When SnTi₆Pb₂Sr₃O₁₈ (Amm2) is calculated with SCAN, the mass density is 6.09 g/cm^3.
We ran r2SCAN+rVV10 on HfTa4As5 (I41md) and found that its mass density is 12.03 g/cm^3, its signed distance to the hull of all other phases (positive above) is 38 meV atom⁻¹, its cohesive energy of the solid is 6.24 eV/atom and its DOS(EF) is 0.38 per eV per atom.
When B1 BaSe is calculated with r2SCAN+rVV10, the mass density is 4.98 g/cm^3, the signed distance to the hull of all other phases (positive above) is -340 meV atom⁻¹ and the cohesive energy of the solid is 4.86 eV/atom. In the lab, it shows a density of 5.02 g/cm³ (cubic, 298 K) and a cohesive energy of 800 kJ/mol (heats of formation).
When β-As₂Te₃ (R-3m) (start: HSE06) is calculated with GW (G0W0@HSE06), the theoretical energy gap is 0.34 eV. In the lab, As2Te3 (monoclinic, C2/m) shows a band gap of 1.0 eV (0 K).